DFT results

Within rev-vdW-DF2, the reaction Al(C2H5)3Cl* + Ti(CH3)Cl2* → Al(C2H5)2Cl* + Ti(C2H5)(CH3)Cl2* on Al-terminated Al3Ti(110) (remark: this method missed its lab check; the saddle is only one stage's, and another may be higher; the barrier may be too low, as DFT didn't follow the whole path; DFT didn't follow the whole path) is found to have an E<sub>TS</sub> − E<sub>IS</sub>, with the reactants adsorbed separately as the initial state of 0.44 eV.
Within r2SCAN, Hg<sub>2</sub>Ca<sub>3</sub> (P4/mbm) (r2SCAN structure) is found to have a ⟨v<sub>F</sub>⟩ of 5.49 ×10⁵ m/s.
The reaction [C4H7O]* + Ru(PhEt)(Et-chd) → [C4H7O]Ru(PhEt)* + Et-chd (Ru(PhEt)(Et-chd) = (1-ethyl-1,4-cyclohexadiene)(ethylbenzene)ruthenium) at a full inhibitor layer of butanal (bound by butanal → C4H7O* + ½ H2; 5.6 per nm²) on clean TiN(100) (1.78 nm² cell) was studied in optB88-vdW//r2SCAN+rVV10 (remark: not checked against measurements; from a constrained structure, not a true saddle; its electronic state is in doubt), where its transition-state energy relative to the adsorbed state equals 5.14 eV.
dissociative electron attachment to gas-phase BCl<sub>2</sub>(AsH<sub>3</sub>) yielding Cl⁻ and BCl(AsH<sub>3</sub>) was studied in ωB97M-V//ωB97X-D3(BJ) (remark: not checked against measurements; a ligand is only loosely held, with no true bond), where its thermochemical threshold at 0 K equals 0.15 eV.
Within rev-vdW-DF2, interstitial iron within the layer of free-standing single-layer 1T-SnS<sub>2</sub> (remark: the same atoms are lower as another defect; not checked against measurements) is found to have a binding energy of the free neutral atom to the sheet (positive if bound) of 3.74 eV.
Within r2SCAN-D4//ωB97X-D3(BJ), gaseous Mo(NtBu)Br2⁻ (quartet, anion of: dibromo(tert-butylimido)molybdenum) (remark: a ground state's spin is unsure) is found to have an electronic energy of the doublet relative to the quartet of 0.11 eV.
the aqueous equilibrium [AlF2(H2O)4]⁺ + F⁻ ⇌ [AlF3(H2O)3] + H2O was studied in ωB97M-V/C-PCM//B3LYP-D4 with no outer waters (remark: the same calculation in ωB97M-V/SMD missed its lab check), where its log K for binding at 25 °C equals 20.8.
the reaction Ru(PhEt)(chd)* + O* → Ru(PhEt)* + cyclo[CH(O)CH2CH2CHCHCH]* on Ru(10-15) (PhEt: ethylbenzene, chd: 1,3-cyclohexadiene) was studied in harmonic transition-state theory on RPBE//rev-vdW-DF2 (remark: the barrier may be far too high, as the path may not begin at the reactant's lowest pose; the path may not begin at the reactant's pose; DFT didn't follow the whole path), where its log10 of the reverse rate constant in s⁻¹ at 300 °C, per site at unit coverages equals -9.8.
An O atom (bonded to 1 Ga and 2 Zn at 1.86 to 1.99 Å) in amorphous InGaZnO<sub>4</sub> quenched at 270 K/ps (defect-free, quenched sample 3) was studied in r2SCAN with semicore states (remark: such values missed their lab check; a learned potential made the glass), where its ¹⁷O QCC (C_Q) equals 4.79 MHz.
free-standing h-BN monolayer with one six-membered ring removed, plus one Al adatom was studied in RPBE on r2SCAN+rVV10 geometries (remark: the same calculation in r2SCAN+rVV10 missed its lab check), where its E<sub>b</sub> at the lowest-energy site, relative to the free atom (positive = bound) equals 4.92 eV and its energy at the global minimum site vs. adatom on the pristine sheet equals -4.96 eV.
The intrinsic stacking fault (ISF) on (111) in GaSb (F-43m) (with 2×10²⁰ free holes per cm³) was studied in LDA on r2SCAN geometries (remark: not checked against measurements), where its fault energy per unit area equals 46.8 mJ/m².
Within HISS, chlorine interstitial defect in amorphous In-Ga-Zn oxide of metal composition In:Ga:Zn = 5:1:6 (at a site where it rests at charge -1 as a chloride ion, with Cl bonded to Zn at 2.42 Å, Ga at 2.69 Å, Zn at 2.75 Å, In at 2.85 Å, Fermi level at the conduction band minimum, against ½Cl2) (remark: a learned potential made the glass; not checked against measurements; one site in one model) is found to have a defect formation energy E^f[X^q] for q = -1 of -1.33 eV.